HSE predicts that an Y3GaSe2(010) slab [No. 71] (5.7 Å thick layer) has a calculated band gap of 0.00 eV.
PET-OMat-S+D3(BJ) (machine-learned potential) predicts that CuAl2Se3I [No. 8] has a shear modulus (Hill average) of 23.10 GPa, a Young's modulus (Hill average) of 58.83 GPa, a Poisson's ratio (Hill average) of 0.273, a longitudinal speed of sound in a polycrystal of 3.991 km/s, a transverse speed of sound in a polycrystal of 2.230 km/s and an elastic Debye temperature of 254.2 K.
GGA-PBEsol predicts that RhAs2 [P21/c] has a shortest distance between two atoms of 2.419 Å.
r²SCAN+rVV10 gives neutral antisite Zn on the Al sublattice (Zn_Al) in Fe2ZnAl [No. 123] (calculated in a cell of 32 atoms) a density of states within about 0.4 eV of the Fermi level of 0.528 states/eV per atom, a spin polarisation near the Fermi level of -38.41 %, a net spin moment of the cell of 38.61 μB and a largest spin moment on one atom of 2.646 μB.
r²SCAN gives Si substituting for As (next to 3 Au and 6 Ca) in CaAuAs [P31m] (1 in 9) a substitution energy of 0.91 eV.
TM predicts that an YAuSi(10-10) slab [No. 189] (12.0 Å thick layer) (remark: doubtful: it includes the strain energy of another functional's geometry) has a surface energy of 1.82 J/m².
r²SCAN predicts that Rb at the Ba position (Rb_Ba) in Ba2CuN2 [No. 139] (site fraction 1/10) has a substitution energy of 2.34 eV.
r²SCAN gives Sr4Ru2CoNiSi4 [I-42m] a transverse speed of sound in a polycrystal of 2.596 km/s and an elastic Debye temperature of 294.9 K.
LDA gives a neutral C interstitial defect (C_i) in AgGa7 [No. 225] (32-site supercell, μ_Ga at the Ga-rich limit) (remark: doubtful: it includes the strain energy of another functional's geometry) a defect formation energy of 2.41 eV.
GGA-PBEsol predicts that a neutral Cd vacancy (V_Cd) in BeCdSSe [No. 156] (36-atom supercell, referenced to the pure elements) has a defect formation energy of 1.30 eV.
WC predicts that N at the O position (N_O) in HoOH [No. 216] (doped with 25% nitrogen) has a net spin moment of the cell of 17 μB and a largest spin moment on one atom of 3.940 μB.
r²SCAN predicts that PtIn [Pm-3m] has a lattice constant a of 3.283 Å, a density of 14.55 g/cm³, a mean distance to the nearest neighbour of 2.843 Å and a mean distance from Pt to its 8 nearest neighbours of 2.843 Å.
HSE12s predicts that Cr2Rh3Zn [P4/mmm] has a net moment of 1.06 μB per atom.
LDA predicts that a SrMg2PtIn(100) slab [No. 107] (13.1 Å thick layer) has a density of states within about 0.2 eV of the Fermi level of 0.548 states/eV per atom.
r²SCAN gives PtAg3 [No. 221] a lattice constant a of 4.054 Å.
GGA-PBEsol predicts that a neutral W interstitial in Cs2WClBr5 [I4mm] (36-atom cell) has a density of states within about 0.4 eV of the Fermi level of 0.736 states/eV per atom.
SG4 gives Ge at the Al position (Ge_Al) (site 1 of 3) in WAl5 [No. 182] (site fraction 1/40) a density of states within about 0.4 eV of the Fermi level of 0.203 states/eV per atom.
AK13 predicts that Ru at the Hf position (Ru_Hf) in tetragonal SrHfO3 (site fraction 1/6) has a net spin moment of the cell of 2.006 μB and a largest spin moment on one atom of 1.501 μB.
r²SCAN predicts that a V2W(10-10) slab [No. 164] (3.7 Å thick layer) has a work function of 4.28 eV.
EAM (force field) gives TiPd5Cu2 [I4/mmm] a volume of 14.6 Å³ per atom.
HSE predicts that Ga2Al2B2As5P [No. 5] has a volume of 19.1 Å³ per atom.
LDA (VWN) predicts that a 2D form of PtTe2 [No. 186] (3-layer slab) has a density of states within about 0.2 eV of the Fermi level of 0.284 states/eV per atom.
LDA predicts that AsSBr [P21/m] (remark: doubtful) has a mean electron mass of 0.29 electron masses.
HSE predicts that KLiCu2Br4 [No. 23] has a calculated band gap of 3.45 eV.
r²SCAN+D3(BJ)+SOC predicts that neutral antisite Ir on the Mo sublattice (Ir_Mo) (site 2 of 3) in V6Mo5Ir [No. 71] (24-atom supercell, referenced to the pure elements) (remark: doubtful: it includes the strain energy of another functional's geometry) has a defect formation energy of -1.24 eV.
PET-OMAD-S+D3(BJ) (machine-learned potential) predicts that Mo2SSe2Te [No. 8] (remark: without LO-TO splitting) has a top optical phonon of 402 cm⁻¹.
r²SCAN gives a neutral Ru vacancy (V_Ru) in ZrRu2Si2 [No. 139] (25-atom supercell, referenced to the pure elements) a defect formation energy of 2.23 eV.
PET-OMAD-S (machine-learned potential) predicts that Re at the Mo position (Re_Mo) (site 2 of 2) in WTiMo2S8 [No. 25] (site fraction 1/4) (remark: doubtful: it includes the strain energy of another functional's geometry) has a substitution energy of 0.33 eV.
GGA-PBEsol predicts that a neutral Hf vacancy (V_Hf) (site 1 of 2) in Hf4MoC3N2 [No. 166] (calculated in a cell of 30 atoms) has a density of states within about 0.4 eV of the Fermi level of 0.232 states/eV per atom.
r²SCAN predicts that Te at the S position (Te_S) (site 2 of 2) in MgCu2SiS3Se [No. 8] (site fraction 1/12) has a substitution energy of 1.41 eV.
r²SCAN+rVV10 gives a neutral As vacancy (V_As) in Hf6PdAs2 [No. 157] (27-atom supercell, referenced to the pure elements) a defect formation energy of 5.04 eV.
r²SCAN+rVV10 predicts that As4O2Se3S [No. 8] has a mean electron mass of 0.40 electron masses.